DFT results

N12 run on fergusonite GdTaO4 in C2/c, monoclinic, (110) surface plane, slab thickness = 4.8 Å finished: largest spin moment on one atom = 6.720 μB
r²SCAN+SOC run on Hf7TaC6N2 in Cm, neutral Hf vacancy (site 7 of 7), 48-atom cell, from the pure elements (remark: doubtful: it includes the strain energy of another functional's geometry) finished: formation energy = 7.08 eV
HSE06+D3 run on In3Ga3SSe5 in Cm, monoclinic, two-dimensional crystal, thickness 1 layer finished: calculated band gap = 2.42 eV
LDA run on Mg2NiS4 in Cmmm, orthorhombic finished: volume = 18.0 Å³/atom